crystal; case; theory; remark; result
H/Si(100)-(2×1) with H-Si-Si-H dimers; etch step (*Si)2(*SiH)Si(CH3) + HF(g) → (*Si)2SiF(CH3) + *SiH2 (HF breaking the Si-Si dimer bond), 1.18 nm² cell; HSE06-D3(BJ)//r2SCAN+rVV10; not checked against measurements; "adsorption energy E_ads before reaction (negative = exothermic) -0.17 eV; product energy relative to the separated reactants -1.02 eV"
SiO2(101) surface (α-cristobalite) bearing 4.9 OH/nm² as single silanols; "reaction O-Hf(NEtMe)3* + H2O → O-Hf(NEtMe)2(OH)* + HNEtMe (co-reactant's ligand exchange; following O-H* + Hf(NEtMe)4 → O-Hf(NEtMe)3* + HNEtMe; the grafted Hf is bonded to one O and one OH of the surface), 1.63 nm² cell"; r2SCAN+rVV10; not checked against measurements; "E_ads before reaction (negative = bound) -0.69 eV; reaction energy ΔE, separated reactants → separated products -0.62 eV"